In2AlGaSb4 (R3m) | DFT (PBE) | lattice parameter along the a axis: 4.548 angstrom | unit-cell edge length c: 44.57 angstrom
InGaAlP3 (P3m1) | DFT (PBEsol) | lattice parameter along the a axis: 3.952 angstrom | unit-cell edge length c: 9.723 angstrom | crystallographic density Dx: 3.844 g cm⁻³ | average nearest-neighbor distance: 2.386 angstrom | closest atom–atom distance: 2.352 angstrom